First-principles data

Task: estimate the HSE06 ΔSCF on r2SCAN geometries result for a Li–In defect pair ($\mathrm{Li_{i}}$–$\mathrm{In_{Ge}}$) in Ge (at the measured lattice, charge 0, atom: Ge with 3 Ge at 2.43 to 2.46 Å, 1 In at 2.60 Å and 1 Li at 2.85 Å, 2.6 Å from the defect) (remark: such values missed their lab check; one k-point can split like atoms by about 0.3 eV).
Answer: core-level Ge 2p binding-energy shift (relative to the perfect crystal) -0.31 eV

Q: What does r2SCAN ΔSCF give for a Ge–Be defect pair (GeSi–BeSi) in 4H-CSi (4H polytype, charge -2, on the Si site with 4 C at 1.89 to 1.90 Å, atom: Ge with 4 C at 1.91 to 1.98 Å, part of the defect) (remark: such values missed their lab check)?
A: The core-level Ge 2p binding-energy shift (relative to Ge on Si's site at charge 0) is -0.98 eV, the initial-state part of the Ge 2p shift (relative to Ge on Si's site at charge 0) is -0.98 eV and the final-state (screening) part of the Ge 2p shift (relative to Ge on Si's site at charge 0) is 0.00 eV.

Task: estimate the r2SCAN ΔSCF on HSE06 geometries result for a Ge atom (bonded to 3 Ge at 2.48 to 2.50 Å; 0.0 Å from the defect's centre; 0.5 Å into the Ge from the interface) at a Ge dangling bond (backed by three Ge) (charge -1; 0.5 Å into the Ge from the interface) in a stack of GeO$_{2}$-on-germanium system with (111) substrate orientation (remark: atoms' shifts narrowly missed their lab check; one small model of the interface).
Answer: core-level Ge 2p binding-energy shift (relative to the mean line inside the Ge without the defect) -1.14 eV

Task: estimate the r2SCAN ΔSCF on HSE06 geometries result for a Ge atom (bonded to 1 Si at 2.41 Å and 2 Ge at 2.46 to 2.53 Å; 2.0 Å from the defect's centre; 2.0 Å into the Si0.5Ge0.5 from the interface) at a Si vacancy (charge -1; spin moment 1 μB; 0.7 Å into the Si0.5Ge0.5 from the interface) in a stack of fully strained Si$_{0.5}$Ge$_{0.5}$ epilayer on (001)-oriented silicon (remark: atoms' shifts narrowly missed their lab check; one small model of the interface; the mean of any spin-split line).
Answer: core-level Ge 2p binding-energy shift (relative to the same atom without the defect) -0.81 eV

Q: What does r2SCAN ΔSCF on HSE06 geometries give for a Ge atom (bonded to 1 F at 1.82 Å and 3 Ge at 2.42 to 2.58 Å; bonded to the added F; 0.8 Å into the Ge from the interface) at a Ge dangling bond (backed by three Ge) with added F (charge 0; at the interface) in a stack of HfO2 on Ge(001) (remark: atoms' shifts narrowly missed their lab check; one small model of the interface)?
A: The core-level Ge 2p binding-energy shift (relative to the same atom without the defect) is 0.75 eV.

Task: estimate the HSE06 ΔSCF on r2SCAN geometries result for a C–Ge defect pair ($\mathrm{C_{i}}$–$\mathrm{Ge_{C}}$) in C (space group #227) (charge -2, atom: Ge with 5 C at 1.80 to 2.05 Å, part of the defect) (remark: such values missed their lab check; one k-point can split like atoms by about 0.3 eV).
Answer: core-level Ge 2p binding-energy shift (relative to Ge on C's site at charge 0) -2.70 eV